Calculated properties

Formula & Space group & System & Theory & Remark & Result \\
\hline
monoclinic NaAlSe$_2$(010) surface & C2/c & 13.2-Å-thick slab & HSE06 hybrid DFT & - & VBM depth below vacuum 6.59 eV \\
rhombohedral TiPt$_2$Al$_4$(0001) surface & R-3m & 13.8-Å-thick slab & HSE06 hybrid DFT & doubtful: it includes the strain energy of another functional's geometry & surface energy 1.55 J/m2 \\
monoclinic Ag$_2$SnTe$_3$ & Cc & - & MACE-MPA-0 (machine-learned potential) & - & arithmetic mean of the Voigt and Reuss shear moduli 8.52 GPa; Hill-averaged Young's modulus 23.53 GPa; Poisson's ratio ν$_H$ in the Hill approximation 0.380 \\
orthorhombic SrRh$_2$Ga$_2$(010) surface & Fddd & 7.8-Å-thick slab & PET-OMat-S (machine-learned potential) & - & surface energy 1.15 J/m2 \\
tetragonal AuCu$_2$ & I4$_1$/amd & - & r²SCAN+rVV10+SOC & - & volume 13.3 Å3/atom \\
WRu3 & I4/mmm & (100) surface, 9.5 Å film & optB88-vdW & - & electronic DOS in a window of about ±0.2 eV centered on the Fermi energy 1.067 states/eV per atom \\
Heusler ZrNi2Ga & Fm-3m & (110) surface, 10.7 Å film & HSE06 hybrid DFT & - & electronic DOS in a window of about ±0.2 eV centered on the Fermi energy 0.420 states/eV per atom \\
monoclinic Sn$_5$HgSe$_6$ & C2/m & $\mathrm{V_{Sn}}^{×}$ defect (site 3 of 3), 36-atom supercell, elemental reference states & r2SCAN meta-GGA & - & defect formation energy 0.29 eV \\
B-Ta$_2$O$_5$ & C2/c & $\mathrm{Mn_{Ta}}$ defect, 1 out of 8 & GGA-PBEsol & - & net μ$_{spin}$ per cell 2 μB; maximum atom-resolved spin moment 1.537 μB \\
hexagonal Ti$_4$GeC$_2$Bi(11-20) surface & P-6m2 & 6.3-Å-thick slab & vdW-DF2 & - & electronic DOS in a window of about ±0.2 eV centered on the Fermi energy 0.755 states/eV per atom \\
tetragonal ZrHf$_2$Ta$_2$Co & I-4m2 & - & SevenNet-0 (machine-learned potential) & doubtful: it relaxed to a cell whose proportions differ from the given one's by over 8% & B$_0$ 139 GPa \\
tetragonal Sr$_2$ScO$_3$Cl & P4/nmm & - & MACE-MPA-0 (machine-learned potential) & without LO-TO splitting & top zone-centre optical mode 646 cm-1 \\
monoclinic Fe$_5$Al$_6$ & C2/m & - & r2SCAN meta-GGA & doubtful: it relaxed to a cell whose proportions differ from the given one's by over 8% & electronic DOS in a window of about ±0.4 eV centered on the Fermi energy 0.467 states/eV per atom; spin polarization P close to the Fermi level -29.15 %; maximum atom-resolved spin moment 2.389 μB \\
monoclinic Ru$_2$CuAl$_6$ & C2/m & - & MACE-MPA-0 (machine-learned potential) & - & volume 13.9 Å3/atom \\
Mg5Rh6Sn & Cmmm & - & HISS & - & theoretical energy band gap 0.00 eV \\
Pb3Sn2SeTe4 & I4/mmm & - & HSE06 hybrid DFT & - & heat of formation -0.40 eV/atom \\